Computed values

With HSE06 hybrid DFT, we obtain for CaGa4O7 (C2/c) a theoretical least direct gap of 4.45 eV, a density of 4.38 g/cm³ and an energy above competing phases of -21 meV/atom.
With r2SCAN+rVV10, we obtain for CuNi2GeTe8 (P-3m1) a theoretical band gap of 0.0 eV.
Calculations on the (1 0 0) facet of Na₂TeO₃ (P2₁/c) with r2SCAN+rVV10 yield an ionization energy of 4.9 eV.
With r2SCAN+rVV10, we obtain for BeCHF₂ (P3̄m1) (remark: no self-trapped carrier was found) a hole self-trapping energy of 0.00 eV.